Simulation summary

crystal	system	method	remark	result
clean Ru(0001) surface	TaCl5 adsorbed, 1.01 nm² cell	transition-state theory on optB88-vdW//r²SCAN+rVV10	not checked against measurements	Arrhenius activation energy for molecular desorption (250 °C) 3.24 eV; lg(k$_{des}$/s⁻¹), molecular desorption, T = 150 °C -21.0; lg(k$_{des}$/s⁻¹), molecular desorption, T = 250 °C -13.6; lg(k$_{des}$/s⁻¹), molecular desorption, T = 350 °C -8.6; lg(k$_{des}$/s⁻¹), molecular desorption, T = 450 °C -5.0
amorphous Al2O3 with 7.2 OH per nm²	MoOF4 adsorbed on a full inhibitor layer of bis(dimethylamino)dimethylsilane (bound by SiMe2(NMe2)2 + H* → SiC4H12N* + C2H7N; 1.8 per nm²), 1.11 nm² cell	transition-state theory on optB88-vdW//r²SCAN+rVV10	not checked against measurements; one patch of a glass that a learned potential made; the slab has a lower form; with estimated vibrations	Arrhenius activation energy for molecular desorption (400 °C) 1.29 eV; lg(k$_{des}$/s⁻¹), molecular desorption, T = 250 °C 5.2; lg(k$_{des}$/s⁻¹), molecular desorption, T = 400 °C 7.9; lg(k$_{des}$/s⁻¹), molecular desorption, T = 550 °C 9.7
amorphous SiO2 with 4.1 OH per nm²	1-hexyne adsorbed, 1.45 nm² cell	transition-state theory on HSE06-D3(BJ)//r²SCAN+rVV10	not checked against measurements; one patch of a glass that a learned potential made; the slab has a lower form	Arrhenius activation energy for molecular desorption (250 °C) 0.91 eV; lg(k$_{des}$/s⁻¹), molecular desorption, T = 150 °C 6.4; lg(k$_{des}$/s⁻¹), molecular desorption, T = 250 °C 8.5; lg(k$_{des}$/s⁻¹), molecular desorption, T = 350 °C 9.9; lg(k$_{des}$/s⁻¹), molecular desorption, T = 450 °C 10.9
amorphous HfO$_2$ with 6.7 OH/nm²	bis(cyclopentadienyl)dimethylhafnium adsorbed, 1.19 nm² cell	transition-state theory on HSE06-D3(BJ)//r²SCAN+rVV10	not checked against measurements; one patch of a glass that a learned potential made	Arrhenius activation energy for molecular desorption (250 °C) 1.39 eV; lg(k$_{des}$/s⁻¹), molecular desorption, T = 150 °C 1.2; lg(k$_{des}$/s⁻¹), molecular desorption, T = 250 °C 4.4; lg(k$_{des}$/s⁻¹), molecular desorption, T = 350 °C 6.5; lg(k$_{des}$/s⁻¹), molecular desorption, T = 450 °C 8.0
H/Si(100)-(2×1) at one H per dimer atom	HfCl4 adsorbed on a full inhibitor layer of butylphosphonic acid (bound by BuPO3H2 + H* → PC4H10O3* + H2; 5.1 per nm²), 1.18 nm² cell	transition-state theory on r²SCAN+rVV10	not checked against measurements; with estimated vibrations	Arrhenius activation energy for molecular desorption (250 °C) 0.43 eV; lg(A/s⁻¹) for desorption of the undissociated molecule, T = 250 °C 16.5; lg(k$_{des}$/s⁻¹), molecular desorption, T = 150 °C 11.4; lg(k$_{des}$/s⁻¹), molecular desorption, T = 250 °C 12.4; lg(k$_{des}$/s⁻¹), molecular desorption, T = 350 °C 13.0
clean Mo(110) surface	MoO2Cl2 adsorbed on a full inhibitor layer of pyrrole (bound by pyrrole → C4H4N* + ½ H2; 4.6 per nm²), less one molecule per cell,, 1.54 nm² cell	transition-state theory on r²SCAN+rVV10	not checked against measurements; the inhibitors move aside, over an unknown barrier; with estimated vibrations	Arrhenius activation energy for molecular desorption (400 °C) 4.41 eV; lg(A/s⁻¹) for desorption of the undissociated molecule, T = 400 °C 18.2; lg(k$_{des}$/s⁻¹), molecular desorption, T = 250 °C -24.3; lg(k$_{des}$/s⁻¹), molecular desorption, T = 400 °C -14.8; lg(k$_{des}$/s⁻¹), molecular desorption, T = 550 °C -8.8
bare W(110)	Hf(NO3)4 adsorbed on a full inhibitor layer of bis(dimethylamino)dimethylsilane (bound by SiMe2(NMe2)2 → SiC4H12N* + C2H6N*; 1.3 per nm²), 1.48 nm² cell	transition-state theory on rev-vdW-DF2//r²SCAN+rVV10	not checked against measurements; the adsorbed precursor is ionized, so this holds only at about one per cell; with estimated vibrations	Arrhenius activation energy for molecular desorption (250 °C) 0.76 eV; lg(k$_{des}$/s⁻¹), molecular desorption, T = 150 °C 8.5; lg(k$_{des}$/s⁻¹), molecular desorption, T = 250 °C 10.3; lg(k$_{des}$/s⁻¹), molecular desorption, T = 350 °C 11.5
a-Si$_3$N$_4$ with 4.3 NH$_2$/nm² and 4.3 NH/nm²	trimethoxy(phenyl)silane adsorbed, 1.16 nm² cell	transition-state theory on optB88-vdW//r²SCAN+rVV10	not checked against measurements; one patch of a glass that a learned potential made; the reference surface relaxed to a lower form; the slab has a lower form	Arrhenius activation energy for molecular desorption (250 °C) 1.08 eV; lg(k$_{des}$/s⁻¹), molecular desorption, T = 150 °C 5.6; lg(k$_{des}$/s⁻¹), molecular desorption, T = 250 °C 8.1; lg(k$_{des}$/s⁻¹), molecular desorption, T = 350 °C 9.8; lg(k$_{des}$/s⁻¹), molecular desorption, T = 450 °C 10.9
clean Cu(111) surface	HfCl4 adsorbed on a full inhibitor layer of 1-hexyne (bound by BuCCH → C6H9* + ½ H2; 6.1 per nm²), less one molecule per cell,, 1.48 nm² cell	transition-state theory on optB88-vdW//r²SCAN+rVV10	not checked against measurements; the adsorbed precursor has a lower state, perhaps behind a barrier; with estimated vibrations	Arrhenius activation energy for molecular desorption (250 °C) 0.57 eV; lg(k$_{des}$/s⁻¹), molecular desorption, T = 150 °C 9.7; lg(k$_{des}$/s⁻¹), molecular desorption, T = 250 °C 11.0; lg(k$_{des}$/s⁻¹), molecular desorption, T = 350 °C 11.9
bare (100) face of TiN	MoOCl4 adsorbed, 1.16 nm² cell	transition-state theory on optB88-vdW//r²SCAN+rVV10	not checked against measurements; the adsorbed molecule has a nearly broken bond	Arrhenius activation energy for molecular desorption (250 °C) 5.21 eV; lg(k$_{des}$/s⁻¹), molecular desorption, T = 150 °C -43.6; lg(k$_{des}$/s⁻¹), molecular desorption, T = 250 °C -31.7; lg(k$_{des}$/s⁻¹), molecular desorption, T = 350 °C -23.7; lg(k$_{des}$/s⁻¹), molecular desorption, T = 450 °C -17.9
amorphous Ta$_2$O$_5$ with 4.7 OH/nm²	bis(tert-butylimido)bis(dimethylamido)molybdenum adsorbed, 1.27 nm² cell	transition-state theory on ωB97M-V//r²SCAN+rVV10	not checked against measurements; a lower, reacted state exists; crowded by its periodic images; one patch of a glass that a learned potential made; the slab has a lower form	Arrhenius activation energy for molecular desorption (250 °C) 1.91 eV; lg(k$_{des}$/s⁻¹), molecular desorption, T = 150 °C -0.9; lg(k$_{des}$/s⁻¹), molecular desorption, T = 250 °C 3.5; lg(k$_{des}$/s⁻¹), molecular desorption, T = 350 °C 6.4; lg(k$_{des}$/s⁻¹), molecular desorption, T = 450 °C 8.5
amorphous TiO$_2$ with 4.1 OH/nm²	tetrakis(dimethylamido)hafnium adsorbed on a full inhibitor layer of bis(dimethylamino)dimethylsilane (bound by SiMe2(NMe2)2 + H* → SiC4H12N* + C2H7N; 2.0 per nm²), less one molecule per cell,, 1.46 nm² cell	transition-state theory on optB88-vdW//r²SCAN+rVV10	not checked against measurements; one patch of a glass that a learned potential made; with estimated vibrations	Arrhenius activation energy for molecular desorption (250 °C) 2.02 eV; lg(k$_{des}$/s⁻¹), molecular desorption, T = 150 °C -1.1; lg(k$_{des}$/s⁻¹), molecular desorption, T = 250 °C 3.5; lg(k$_{des}$/s⁻¹), molecular desorption, T = 350 °C 6.6
hydroxylated monoclinic ZrO2(-111), with 4.5 bridging OH per nm²	HfCl4 adsorbed on a full inhibitor layer of trimethoxy(propyl)silane (bound by Si(nPr)(OMe)3 + H* → SiC5H13O2* + CH4O; 2.3 per nm²), less one molecule per cell,, 1.33 nm² cell	transition-state theory on ωB97M-V//r²SCAN+rVV10	not checked against measurements; with estimated vibrations	Arrhenius activation energy for molecular desorption (250 °C) 3.40 eV; lg(k$_{des}$/s⁻¹), molecular desorption, T = 150 °C -23.3; lg(k$_{des}$/s⁻¹), molecular desorption, T = 250 °C -15.5; lg(k$_{des}$/s⁻¹), molecular desorption, T = 350 °C -10.3